Computed values

crystal & case & theory & remark & result \\
\hline
bare ($\bar{1}$11)-oriented monoclinic HfO$_{2}$ surface & one impact of a neutral 25 eV Kr atom, incidence along the surface normal, lateral distance 0.80 Å to the O atom 1.2 Å below the top and 1.59 Å to the Hf atom 1.2 Å below the top, slab temperature 0 K & r²SCAN molecular dynamics & one trajectory, not a mean & maximum depth d$_{max}$ of Kr below the topmost host atom (negative above it) 0.69 Å; minimum over time of the distance from the projectile to the nearest Hf atom 1.95 Å; minimum over time of the distance from the projectile to the nearest O atom 1.96 Å; max. recoil energy (target O atoms) 4.72 eV; max. recoil energy (target Hf atoms) 4.75 eV \\
amorphous SiO2 with 1.4 free OH per nm² & etch step (*O)3Si(OH) + HF(g) + NH3(g) → (*O)2SiF(OH) + *OH + NH3(g) (HF breaking the Si-O back bond, with NH3 as the proton's relay), at the Si that starts bonded to O at 1.62, O at 1.63, O at 1.65 and O at 1.66 Å, whose 1.66 Å bond breaks, 1.45 nm² cell & HSE06-D3(BJ)//r²SCAN+rVV10 & r2SCAN+rVV10 missed its lab check on barriers; a higher saddle may lie on the way; one patch of a glass that a learned potential made; one site of one small amorphous model; the saddle covers only a later part of the step; the saddle covers only part of the step; the saddle may be that of another motion; the surface is metastable, as it has a lower form & activation energy of the reverse reaction starting from the adsorbed products 1.37 eV \\
the reaction chd* → cyclo[CH2CHCHCHCHCH]* + H* on Mo(110) precovered with 5.3 I per nm² & 1.12 nm² cell, chd: 1,3-cyclohexadiene & RPBE//rev-vdW-DF2 & the layer rearranges into a higher form than its reference, and a lower one may exist; any barrier to entering the layer is left out & E$_{a}$,app (from the gas-phase reactant) 2.08 eV \\
sapphire (aluminium oxide) & Al-site Si complexed with O-site C (Si$_{\mathrm{Al}}$–C$_{\mathrm{O}}$), charge +2, spin 1/2, about C1 symmetry, nucleus: Al with 6 O at 1.83 to 2.01 Å, 2.95 Å from the atom with the most spin & HSE06 & the isotropic part lacks core polarization & ²⁷Al principal hyperfine constant A$_{ii}$ (smallest in magnitude) 13.8 MHz; principal ²⁷Al hyperfine coupling of second-largest magnitude 14.5 MHz; largest-magnitude principal component of A(²⁷Al) 19.0 MHz \\